formula; system; theory; r(Rh···C) of the scissile bond in the transition structure [Å]; transition-state imaginary-mode wavenumber with immobile slab atoms, sign dropped [cm-1]; q_Bader(ads) at the TS [e]; ZPVE correction to the forward barrier height [eV]
reaction Rh(acac)(CO)2* → Rh(acac)(CO)* + CO* on Rh(111) precovered with 5.1 O per nm²; 1.57 nm² cell, acac: acetylacetonate; rev-vdW-DF2; 2.82; 195; -0.01; -0.02